First-principles data

We ran r2SCAN+rVV10 on the reaction Al(CH3)3* → Al vacancy + Al(CH3)3(g) at a top Al atom (originally bonded to 3 F and 3 O) on fluorinated α-Al2O3 (0001) surface with an F coverage of 10.2 nm⁻² (in a rebuilt form of the surface, 1.37 nm² cell) (remark: not checked against measurements; a state may be metastable; the starting site has a lower form; the surface has many rebuilt forms, and lower ones may exist) and found that its etch product desorption energy is 3.28 eV.
When butanethiol adsorbed on clean (100) surface of copper (1.01 nm² cell) is calculated with r2SCAN+rVV10, the shortest distance from the molecule's S to the surface's Cu is 2.30 Å and the sum of the Bader net atomic charges over the adsorbed molecule is 0.03 e.
When the gas-phase dissociative ionization e⁻ + AsOF → AsO + F⁺ + 2 e⁻ is calculated with CCSD(T)//ωB97X-D3(BJ) (remark: not checked against measurements), the thermochemical onset at 0 K is 22.17 eV.
We ran r²SCAN on wurtzite Al0.75Sc0.25N alloyed with Ga at 25% of the cation sites (stress-free, one quasi-random Al24Sc12Ga12N48 cell) and found that its longitudinal acoustic velocity along c (open circuit) is 8.56 km/s.
When a Zn atom (bonded to 4 O at 1.87 to 2.04 Å) in amorphous In-Ga-Zn-O (In:Ga:Zn = 1:3:2) (defect-free, quenched sample 5) is calculated with HSE06 on r2SCAN geometries (remark: such values missed their lab check; a learned potential made the glass), the electric quadrupole interaction constant C_Q(⁶⁷Zn) is 26.9 MHz.
When a Ga atom (neighbours O at 1.83, 1.91 and 1.95 Å; H at 1.54 Å; nearest metal Ga at 2.68 Å; 1.54 Å from the defect) at interstitial H (charge -1; as H on metal; nearest metals Ga at 1.5 Å, Ga at 2.5 Å, Ga at 2.6 Å, Zn at 3.2 Å and Ga at 3.4 Å) in amorphous InGaZnO4 of low density (5.53 g/cm³) is calculated with HSE06 ΔSCF on r2SCAN geometries (remark: not checked against measurements; a learned potential made the glass; usually not the lowest form at this charge; includes a lasting rearrangement of the glass; without the cell's charged background, about 0.2 eV higher per unit of positive charge), the ΔBE(Ga 2p) relative to the Ga mean in the defect-free film is 0.16 eV.
We ran scalar-relativistic r2SCAN on an isolated pair of neutral N and Rh atoms (lowest electronic state found, the interaction energy over the bare nuclei's repulsion) (remark: not checked against measurements) and found that its Coulomb screening factor for atoms 1 Å apart is 0.00643, its Coulomb screening factor for atoms 1.1 Å apart is 0.00343, its Coulomb screening factor for atoms 1.2 Å apart is 0.00146, its Coulomb screening factor for atoms 1.3 Å apart is 0.000197, its Coulomb screening factor for atoms 1.4 Å apart is -0.000596 and its Coulomb screening factor for atoms 1.5 Å apart is -0.00108.
We ran r2SCAN ΔSCF on r2SCAN+rVV10 geometries on a Hf atom (in C6H18HfN3; bonded to 3 N, and to 4 O of the surface) of the adsorbed product of the step O-H* + Hf(NMe2)4 → O-Hf(NMe2)3* + HNMe2 on hydroxylated β-Ga2O3(010) at a terminal OH coverage of 5.8 nm⁻² and a bridging OH coverage of 5.8 nm⁻² (coverage 0.73 per nm²) (remark: not checked against measurements; the product may have lower forms; less sure for a transition metal in a compound) and found that its Hf 4f7/2 binding energy shift relative to Hf bonded to 4 N in gas-phase Hf(NMe2)4 is 0.30 eV, its initial-state part of the Hf 4f7/2 shift (relative to Hf bonded to 4 N in gaseous Hf(NMe2)4) is 1.12 eV and its final-state (screening) part of the Hf 4f7/2 shift (relative to Hf bonded to 4 N in gaseous Hf(NMe2)4) is -0.82 eV.